DFT results

formula; symmetry; system; method; theoretical band gap [eV]; measured
monoclinic Cs2RbSbO3; P21; -; r²SCAN; 3.5; -
orthorhombic Li6TiSi2O9; Cmc21; start: r²SCAN; GW (G₀W₀@r²SCAN); 7.3; -
orthorhombic RbZn2AsTe; Pnma; -; HSE; 1.4; -
monoclinic SiOI2; C2; -; HSE; 4.5; -
orthorhombic RbSrBr3; Pnma; -; HSE; 5.7; -
orthorhombic GeIBr; Pnma; -; r²SCAN; 2.3; -
příbramite (copper antimony diselenide); Pnma; -; HSE06+D3; 1.3; optical gap 1.05 eV
hexagonal thallium(I) orthoborate; P63/m; -; r²SCAN+rVV10; 1.6; -